First-principles data

Calculations on CaGaPd [P21/c, no. 14] with MACE-MPA-0 (machine-learned potential) yield a volume of 21.5 Å³/atom.